Calculated properties

Q: What does HSE06 hybrid DFT give for tetragonal IrPd (space group I4_1/amd, no. 141)?
A: The theoretical bandgap is 0.00 eV.

Task: estimate the DFT (PBEsol) result for Li2SiTe3 (space group Imm2) (on the lattice of Li2GeTe3) (remark: doubtful: the gap is so narrow that the bands may be crossed or inverted).
Answer: theoretical bandgap 0.12 eV